Computed values

Task: estimate the r2SCAN+rVV10 result for C5H10Cl2O2 (Cc, #9).
Answer: C 2p PDOS per atom integrated over occupied states 2.8, occupied C 2p band centre relative to the VBM -4.56 eV, H 1s PDOS per atom integrated over occupied states 0.7, occupied H 1s band centre relative to the VBM -5.34 eV, O 2p PDOS per atom integrated over occupied states 4.8 and occupied O 2p band centre relative to the VBM -3.39 eV

Task: estimate the r2SCAN result for Ca2Fe2Co3C4 (Fmmm).
Answer: Fe 3d PDOS per atom integrated over occupied states 6.8, band center ε_3d − EF of occupied Fe states -2.76 eV, Co 3d PDOS per atom integrated over occupied states 7.8, band center ε_3d − EF of occupied Co states -2.29 eV, C 2p PDOS per atom integrated over occupied states 3.5 and band center ε_2p − EF of occupied C states -5.04 eV

Task: estimate the r2SCAN result for CePtCd (P-62m).
Answer: Ce 5d PDOS per atom integrated over occupied states 2.3, band center ε_5d − EF of occupied Ce states -2.52 eV, Ce 4f PDOS per atom integrated over occupied states 1.2, band center ε_4f − EF of occupied Ce states -0.28 eV, Pt 5d PDOS per atom integrated over occupied states 9.1 and band center ε_5d − EF of occupied Pt states -3.28 eV

Q: What does r2SCAN give for KHSiO3 (Cmce)?
A: The K 3p PDOS per atom integrated over occupied states is 6.0, the occupied K 3p band centre relative to the VBM is -11.10 eV, the H 1s PDOS per atom integrated over occupied states is 0.4, the occupied H 1s band centre relative to the VBM is -6.34 eV, the Si 3p PDOS per atom integrated over occupied states is 0.9 and the occupied Si 3p band centre relative to the VBM is -4.17 eV.

Q: What does r2SCAN give for Co4Hf5Zn (P4/mmm, #123)?
A: The Hf 5d PDOS per atom integrated over occupied states is 3.2, the band center ε_5d − EF of occupied Hf states is -2.45 eV, the Co 3d PDOS per atom integrated over occupied states is 7.7, the band center ε_3d − EF of occupied Co states is -2.51 eV, the Zn 3d PDOS per atom integrated over occupied states is 9.9 and the band center ε_3d − EF of occupied Zn states is -7.33 eV.

Q: What does r2SCAN give for Fe2GePt (P4/mmm, #123)?
A: The Ge 4p PDOS per atom integrated over occupied states is 3.1 and the band center ε_4p − EF of occupied Ge states is -4.83 eV.

Task: estimate the r2SCAN result for O12P3Te2 (R-3, #148).
Answer: O 2p PDOS per atom integrated over occupied states 4.9 and occupied O 2p band centre relative to the VBM -4.10 eV

Task: estimate the r2SCAN result for N2Pu2Te (I4/mmm, #139).
Answer: Pu 6d PDOS per atom integrated over occupied states 1.8, band center ε_6d − EF of occupied Pu states -3.69 eV, Pu 5f PDOS per atom integrated over occupied states 5.0, band center ε_5f − EF of occupied Pu states -1.65 eV, N 2p PDOS per atom integrated over occupied states 3.6 and band center ε_2p − EF of occupied N states -3.49 eV

Task: estimate the r2SCAN+rVV10 result for RhS6Ta2 (C2/m, #12).
Answer: Rh 4d PDOS per atom integrated over occupied states 8.0, band center ε_4d − EF of occupied Rh states -2.19 eV, Ta 5d PDOS per atom integrated over occupied states 3.7, S 3p PDOS per atom integrated over occupied states 4.4 and band center ε_3p − EF of occupied S states -3.10 eV

Task: estimate the r2SCAN result for MgPd7Te2 (I4/mmm, #139).
Answer: Pd 4d PDOS per atom integrated over occupied states 9.4, band center ε_4d − EF of occupied Pd states -2.90 eV, Te 5s PDOS per atom integrated over occupied states 1.7, band center ε_5s − EF of occupied Te states -12.69 eV, Te 5p PDOS per atom integrated over occupied states 4.1 and band center ε_5p − EF of occupied Te states -4.77 eV

Task: estimate the r2SCAN result for Ba3Ca5 (P4mm, #99).
Answer: Ba 5p PDOS per atom integrated over occupied states 6.0 and band center ε_5p − EF of occupied Ba states -14.61 eV

Q: What does r2SCAN+rVV10 give for CaBiO2(NO3) (Imm2)?
A: The O 2p PDOS per atom integrated over occupied states is 4.8 and the occupied O 2p band centre relative to the VBM is -2.67 eV.

Task: estimate the r2SCAN+rVV10 result for La2SeSn (I41/amd, #141).
Answer: La 5d PDOS per atom integrated over occupied states 2.0, band center ε_5d − EF of occupied La states -2.14 eV, La 4f PDOS per atom integrated over occupied states 0.1, band center ε_4f − EF of occupied La states -1.49 eV, Sn 5s PDOS per atom integrated over occupied states 1.3 and band center ε_5s − EF of occupied Sn states -6.54 eV

Q: What does r2SCAN+rVV10 give for Ge2Se3SnY6 (C2/m, #12)?
A: The Ge 4s PDOS per atom integrated over occupied states is 1.4, the band center ε_4s − EF of occupied Ge states is -7.91 eV, the Ge 4p PDOS per atom integrated over occupied states is 3.3, the band center ε_4p − EF of occupied Ge states is -1.47 eV, the Se 4p PDOS per atom integrated over occupied states is 4.7 and the band center ε_4p − EF of occupied Se states is -4.18 eV.

Task: estimate the r2SCAN result for MgAu2Al (P4/mmm).
Answer: Au 5d PDOS per atom integrated over occupied states 9.7, band center ε_5d − EF of occupied Au states -5.61 eV, Al 3p PDOS per atom integrated over occupied states 2.7 and band center ε_3p − EF of occupied Al states -4.42 eV

Q: What does r2SCAN give for Au3BaGa (P4/nmm, #129)?
A: The Ba 5p PDOS per atom integrated over occupied states is 6.0, the band center ε_5p − EF of occupied Ba states is -13.80 eV, the Au 5d PDOS per atom integrated over occupied states is 9.7, the band center ε_5d − EF of occupied Au states is -4.51 eV, the Ga 4s PDOS per atom integrated over occupied states is 1.4 and the band center ε_4s − EF of occupied Ga states is -6.78 eV.

Q: What does r2SCAN+U give for NpO4Ta (P2/c, #13)?
A: The Np 6d PDOS per atom integrated over occupied states is 1.1, the occupied Np 6d band centre relative to the VBM is -5.62 eV, the Np 5f PDOS per atom integrated over occupied states is 4.2, the occupied Np 5f band centre relative to the VBM is -0.23 eV, the Ta 5d PDOS per atom integrated over occupied states is 2.3 and the occupied Ta 5d band centre relative to the VBM is -6.25 eV.

Q: What does r2SCAN+rVV10 give for CsMnS3U (Cmcm, #63)?
A: The Cs 5p PDOS per atom integrated over occupied states is 6.0, the band center ε_5p − EF of occupied Cs states is -9.56 eV, the Mn 3d PDOS per atom integrated over occupied states is 5.4, the band center ε_3d − EF of occupied Mn states is -3.44 eV, the U 6d PDOS per atom integrated over occupied states is 2.4 and the U 5f PDOS per atom integrated over occupied states is 3.0.

Q: What does r2SCAN give for Ba2Mg4GeSi3 (P-4m2)?
A: The Si 3p PDOS per atom integrated over occupied states is 4.1 and the band center ε_3p − EF of occupied Si states is -1.68 eV.

Q: What does r2SCAN+U+rVV10 give for CsHg2MnI8 (P-1)?
A: The Cs 5p PDOS per atom integrated over occupied states is 6.0, the band center ε_5p − EF of occupied Cs states is -7.56 eV, the Hg 5d PDOS per atom integrated over occupied states is 10, the band center ε_5d − EF of occupied Hg states is -6.33 eV, the Mn 3d PDOS per atom integrated over occupied states is 5.3 and the band center ε_3d − EF of occupied Mn states is -4.01 eV.

Task: estimate the r2SCAN result for PdPtSc2 (Fm-3m, #225).
Answer: Sc 3d PDOS per atom integrated over occupied states 1.8, band center ε_3d − EF of occupied Sc states -2.79 eV, Pd 4d PDOS per atom integrated over occupied states 9.3, band center ε_4d − EF of occupied Pd states -3.65 eV, Pt 5d PDOS per atom integrated over occupied states 9.0 and band center ε_5d − EF of occupied Pt states -3.94 eV

Q: What does r2SCAN+rVV10 give for La3ONTe2 (Pnma)?
A: The N 2p PDOS per atom integrated over occupied states is 3.8, the occupied N 2p band centre relative to the VBM is -1.24 eV, the Te 5s PDOS per atom integrated over occupied states is 1.7, the occupied Te 5s band centre relative to the VBM is -9.87 eV, the Te 5p PDOS per atom integrated over occupied states is 4.6 and the occupied Te 5p band centre relative to the VBM is -1.46 eV.

Task: estimate the r2SCAN result for RhSbY2 (P21/m, #11).
Answer: Y 4d PDOS per atom integrated over occupied states 2.0, band center ε_4d − EF of occupied Y states -2.17 eV, Rh 4d PDOS per atom integrated over occupied states 8.5, band center ε_4d − EF of occupied Rh states -2.20 eV, Sb 5s PDOS per atom integrated over occupied states 1.5 and band center ε_5s − EF of occupied Sb states -9.84 eV

Q: What does r2SCAN give for CsKAgF6 (C2)?
A: The F 2p PDOS per atom integrated over occupied states is 5.6 and the occupied F 2p band centre relative to the VBM is -2.40 eV.